Formula & Symmetry & System & Method & Result \\
\hline
Li$_7$O$_2$Cl$_3$ & I4/mmm, tetragonal & - & DFT (r2SCAN) & net magnetic moment μ 0.0 μB/atom \\
(110) Ag$_{16}$ScB$_{15}$Se$_{32}$ surface & I$\bar{4}$, tetragonal & - & DFT (r2SCAN) & surface energy 0.2 J/m^2 \\
(111) Zr$_2$NiCu surface & P2$_1$/m, monoclinic & NM calculation & DFT (r2SCAN) & surface energy 1.8 J/m^2 \\
CsTl$_3$Bi$_2$ & C2/m, monoclinic & - & r2SCAN+rVV10 & bulk modulus B 25 GPa \\